Calculated properties

With DD-PBE0 on r²SCAN geometries, we obtain for an extra Y atom in silicon-rich hydrogenated amorphous silicon nitride (SiN:H) with 13% H (Fermi level at mid-gap) (remark: not checked against measurements; the glass is a bond-switching model) a most stable charge state of 1 e. Calculations on Sc on Al's site next to Zr on Al's site in wurtzite AlN (space group P63mc) (charge 0, spin 1/2, about C1 symmetry, nucleus: N with 2 Al at 1.83 to 1.84 Å, 1 Zr at 2.04 Å and 1 Sc at 2.06 Å, 2.04 Å from the atom with the most spin) with r²SCAN on HSE06 geometries (remark: in a test radical the isotropic part was over 25% off the all-electron value) yield an a_iso(¹⁴N) of 1.06 MHz and a dipolar hyperfine coupling T of ¹⁴N (A∥ = A_iso + 2T) of 1.94 MHz. Calculations on As on Ga's site at the P core of the Lomer edge dislocation in GaP (space group F-43m) (Burgers vector 1/2⟨110⟩, line along ⟨110⟩, glide plane (001), core structure: 5/7 ring, one defect per 15.4 Å of line) with r²SCAN (remark: not checked against measurements; the crystal between the cell's cores is strongly sheared) yield a core-site defect level (0/-1) above bulk E_v of 1.04 eV, a bulk defect level (+2/+1) above E_v of 0.43 eV and a bulk defect level (+1/0) above E_v of 0.87 eV. Calculations on an Ir dopant on a Sn site in zinc orthostannate (space group P4₁22) with r²SCAN with HSE06 band edges (remark: such peaks were too low in GaN) yield a PL peak position for radiative hole capture by the 0 charge state of 1.11 eV.